Calculated properties

Compound	Space group	Case	Functional	Remark	Defect formation energy [eV]
indium gallium fluoride (InGaF6)	P-31c	neutral O interstitial defect, supercell size: 48 atoms, reference: pure elements	BEEF-vdW	doubtful: it includes the strain energy of another functional's geometry	3.09
tungsten titanium molybdenum telluride (W2TiMoTe8)	P3m1	neutral W monovacancy (site 2 of 2), supercell size: 36 atoms, reference: pure elements	PET-OMat-S (machine-learned potential)	doubtful: it includes the strain energy of another functional's geometry	2.13
anti-K2NiF4-type Ca4Bi2O	-	neutral Ca monovacancy (10-fold site), supercell size: 35 atoms, reference: pure elements	r2SCAN+D3(BJ)-ATM	-	4.05
Sr2RuPt3Ge4	P-4m2	neutral Pt interstitial, 30-atom cell, from the pure elements	r²SCAN	-	1.56
La6SiP2Se3	C2/m	neutral P monovacancy, supercell size: 36 atoms, reference: pure elements	HSE06	doubtful: it includes the strain energy of another functional's geometry	4.24
WTiSi3C5	P3m1	neutral C monovacancy (next to 1 Si and 3 Ti), supercell size: 40 atoms, reference: pure elements	r2SCAN+SOC	doubtful: it includes the strain energy of another functional's geometry	1.78
Ta6Nb5	C2/m	neutral Nb vacancy (next to 3 Nb and 5 Ta), 33-atom cell, Ta-rich	r²SCAN	-	3.10
InSb2Se3	P-3m1	neutral Sb monovacancy (3-fold site), supercell size: 48 atoms, reference: pure elements	MACE-MPA-0 (machine-learned potential)	doubtful: it includes the strain energy of another functional's geometry	0.94
Mn2PdAu3	Cmmm	neutral Au-on-Pd antisite, 36-atom cell, from the pure elements	PET-OMat-S (machine-learned potential)	-	0.53
Sr2CuF6	Cmce	neutral Cu vacancy, 36-atom cell, from the pure elements	r²SCAN	doubtful: it includes the strain energy of another functional's geometry	4.14
Pt5S3Se6Te	P3m1	neutral antisite Se on the S sublattice (site 3 of 3), supercell size: 45 atoms, reference: pure elements	HSE06+D3(BJ)	doubtful: it includes the strain energy of another functional's geometry	-0.06
NbMoAlC	P63mc	neutral Al-on-Nb antisite, 32-atom cell, from the pure elements	MS-B86bl	doubtful: it includes the strain energy of another functional's geometry	1.45
In2Ga6N7As	P3m1	neutral In monovacancy (site 1 of 2), supercell size: 48 atoms, reference: pure elements	PBEsol	-	4.86
SnGe2Te3	Cm	neutral Te monovacancy (site 4 of 6), supercell size: 36 atoms, reference: pure elements	MACE-MPA-0 (machine-learned potential)	-	2.15
intermetallic MgZr3Rh4	R-3m	neutral antisite Mg on the Rh sublattice (14-fold site), supercell size: 32 atoms, reference: pure elements	optB86b-vdW	doubtful: it includes the strain energy of another functional's geometry	1.64
intermetallic LaZr8	I4/mmm	neutral He interstitial defect, Zr-rich case, periodic cell with 27 atoms	PBEsol	-	2.42